First-principles data

PBE run on orthorhombic Ga3PAs2 in #44 finished: lowest optical phonon at the zone centre (negative if imaginary) = 77.01 cm⁻¹
PET-OMAD-S (machine-learned potential) run on monoclinic germanium carbide in #8, +2.4% strain along [010], no Poisson relaxation finished: energy relative to the unstrained cell = 6.607 meV/atom, uniaxial stress, positive in tension = 6.823 GPa